Computed values

rhombohedral WTa3Ba2O12 [R-3m]; r2SCAN+U; shear elastic modulus: 78.3 GPa; Young's modulus: 187 GPa; Poisson's ratio σ: 0.19; volumetric mass density: 7.05 g/cm³; incompressibility K: 101 GPa; universal anisotropic index: 0.10
KLiMnS2 [I-4m2]; DFT (r2SCAN); V/N: 21.3 Å³ per atom